Computed values

Pb2SnSSe2 in P3m1 was studied in GGA-PBE, where its V/N equals 28 Å³/atom.
ScAlN2 in P3m1 was studied in GGA-PBE, where its V/N equals 13 Å³/atom.